Task: estimate the r²SCAN result for LaAl [Pm-3m].
Answer: density 4.97 g/cm³, energy above competing phases 85 meV/atom, cohesive energy 4.14 eV/atom and states at Fermi level 0.27 per eV per atom
As measured, LaAl (Cmcm) has a density of 5.145 g/cm³ (X-ray density).

Task: estimate the the RPA on the volume (on PBEsol's orbitals) result for ordered Cs0.5Rb0.5Au [Fm-3m].
Answer: volume by the RPA 35.54 Å³ per atom

Q: What does a learned potential, quasi-harmonic to first order, on a structure that the potential relaxed and DFT didn't give for La2SmNb3O12 [I41/amd]?
A: The mean linear thermal expansion at 300 K by a learned potential is 1.9 10⁻⁶/K, the mean linear thermal expansion from 300 to 1000 K by a learned potential is 2.7 10⁻⁶/K, the mean Grüneisen parameter at 300 K by a learned potential is 0.34, the thermal pressure coefficient at 300 K by a learned potential is 0.69 MPa/K, the thermal expansion along a at 300 K by a learned potential is -1.6 10⁻⁶/K and the thermal expansion along b at 300 K by a learned potential is -1.6 10⁻⁶/K.

Task: estimate the r2SCAN+rVV10 result for Sc2CH2 [P-3m1].
Answer: volume 11 Å³/atom

Task: estimate the r²SCAN result for Li3Be2F7 [R-3].
Answer: calculated band gap 8.6 eV

Task: estimate the r²SCAN result for KGdSc4S6 [P-3m1].
Answer: volume 20 Å³/atom

Task: estimate the r²SCAN result for cubic PbMoO3.
Answer: density 9.04 g/cm³, energy above competing phases 109 meV/atom, cohesive energy 5.10 eV/atom and states at Fermi level 0.31 per eV per atom

Q: What does PBE give for ZnZr(BO3)2 [R-3]?
A: The volume is 10 Å³/atom.